GeSi2 in Cm, neutral Si_{Ge} (site 3 of 4), germanium-rich, 36 atoms/cell by DFT (PBEsol) (remark: doubtful: it includes the strain energy of another functional's geometry) → formation energy -0.07 eV
Ba2LaTaO6 in R-3, neutral O vacancy, 40-atom cell, from the pure elements by DFT (PBEsol) → formation energy 6.44 eV
SnGe4SiN8 in C2/m, neutral Si_{Ge} (6-fold site), vs. pure elements, 28 atoms/cell by DFT-LDA (remark: doubtful: it includes the strain energy of another functional's geometry) → formation energy -2.58 eV
In4Au in I4/mmm, neutral V_{In} (12-fold site), indium-rich, 25 atoms/cell by r2SCAN meta-GGA (remark: doubtful) → formation energy 0.09 eV
InSc2Y2N5 in C2/m, neutral H_{i}, vs. pure elements, 30 atoms/cell by PET-OMAD-S (machine-learned potential) → formation energy 0.48 eV
α-GaCuO2, neutral V_{Ga}, vs. pure elements, 28 atoms/cell by r2SCAN+D3(BJ)-ATM → formation energy 6.40 eV
In5P2As2Sb in Cm, neutral In_{As} (site 1 of 2), vs. pure elements, 30 atoms/cell by PET-OMat-S+D3(BJ) (machine-learned potential) → formation energy 2.01 eV
rock-salt BaSe in Fm-3m, neutral V_{Se}, barium-rich, 32 atoms/cell by PBE+D3(BJ) (remark: doubtful: it includes the strain energy of another functional's geometry) → formation energy 0.46 eV
W2Ge3 in I4/mmm, neutral V_{W}, germanium-rich, 25 atoms/cell by DFT (PBEsol) → formation energy 1.36 eV
Ti2MoNi in Fm-3m, neutral Ti-on-Mo antisite, 32-atom cell, from the pure elements by DFT-LDA (remark: doubtful: it includes the strain energy of another functional's geometry) → formation energy 0.81 eV
Bi3Na in P63/mmc, neutral V_{Na}, bismuth-rich, 24 atoms/cell by rev-vdW-DF2 (remark: doubtful: it includes the strain energy of another functional's geometry) → formation energy 0.41 eV
Ir4ScLa in F-43m, neutral V_{La}, vs. pure elements, 24 atoms/cell by DFT (PBEsol) → formation energy 3.30 eV
Mn2SrAs2 in P-3m1, neutral As_{Mn}, 30-atom supercell, -1.6% in-plane biaxial strain, (0001)-oriented in the ordered crystal's frame, pure-element reservoirs by DFT-LDA (remark: doubtful: it includes the strain energy of another functional's geometry) → formation energy 0.37 eV
Cu7InO4 in C2/m, neutral In_{i}, vs. pure elements, 36 atoms/cell by optB88-vdW (remark: doubtful: it includes the strain energy of another functional's geometry) → formation energy 1.34 eV
ReZrSi in P31m, neutral H_{i}, vs. pure elements, 27 atoms/cell by PET-OMat-S (machine-learned potential) → formation energy 0.29 eV
TiAlHf2C4 in Pmmm, neutral Hf_{Ti}, vs. pure elements, 32 atoms/cell by DFT (PBE) (remark: doubtful: it includes the strain energy of another functional's geometry) → formation energy 0.11 eV
Ga2Al2SiO8 in C2/m, neutral Li interstitial, 39-atom cell, from the pure elements by optB88-vdW (remark: doubtful: it includes the strain energy of another functional's geometry) → formation energy 0.32 eV
Al2CoO4 spinel, neutral V_{Al}, vs. pure elements, 28 atoms/cell by DFT (PBE) (remark: doubtful: it includes the strain energy of another functional's geometry) → formation energy 7.23 eV
TiSi in Cmmm, neutral N_{i}, silicon-rich, 32 atoms/cell by DFT-LDA (remark: doubtful: it includes the strain energy of another functional's geometry) → formation energy -1.00 eV
Ti2ZrHfO8 in Cmm2, neutral V_{O} (site 4 of 4), vs. pure elements, 24 atoms/cell by DFT (PBE) → formation energy 5.67 eV
Ga8Se5S3 in P3m1, neutral Cu_{i}, vs. pure elements, 48 atoms/cell by r2SCAN+D4 → formation energy 2.20 eV
WSSe in P3m1, neutral S interstitial, 36-atom cell, from the pure elements by PET-OMat-S (machine-learned potential) (remark: doubtful: it includes the strain energy of another functional's geometry) → formation energy 2.04 eV
In3GaAl2Sb6 in P3m1, neutral In-on-Sb antisite (next to 4 Al), 36-atom cell, from the pure elements by r2SCAN meta-GGA (remark: doubtful) → formation energy 2.04 eV
AgThPO in P4/nmm, neutral F_{i}, vs. pure elements, 32 atoms/cell by PET-MAD-S 1.6 (machine-learned potential) → formation energy -2.10 eV
MgSiO3 in R3c, neutral Si_{Mg}, vs. pure elements, 40 atoms/cell by PET-OMat-S (machine-learned potential) → formation energy 5.50 eV
hexagonal graphite (C), neutral C_{i}, vs. pure elements, 48 atoms/cell by vdW-DF-C09 (remark: doubtful: it includes the strain energy of another functional's geometry) → formation energy 6.42 eV
WNbS2Se2 in P3m1, neutral Nb_{W}, vs. pure elements, 24 atoms/cell by PET-OMat-S (machine-learned potential) (remark: doubtful: it includes the strain energy of another functional's geometry) → formation energy -0.98 eV
GeSi3C3Sn in P3m1, neutral Si vacancy (site 2 of 3), 32-atom cell, from the pure elements by DFT (PBEsol) (remark: doubtful) → formation energy -0.82 eV
NiSi2 in Fm-3m, neutral Si_{Ni}, silicon-rich, 24 atoms/cell by DFT (PBEsol) → formation energy 1.65 eV
InScSi2O7 in C2, neutral V_{Si}, vs. pure elements, 33 atoms/cell by DFT (PBE) (remark: doubtful: it includes the strain energy of another functional's geometry) → formation energy 14.39 eV
ReNaO4 in C2/c, neutral V_{Na}, vs. pure elements, 24 atoms/cell by DFT (PBEsol) (remark: doubtful: it relaxed to a cell whose proportions differ from the given one's by over 8%) → formation energy 5.66 eV
TiVC2 in R-3m, neutral V vacancy, 28-atom cell, from the pure elements by DFT (PBE) → formation energy 6.25 eV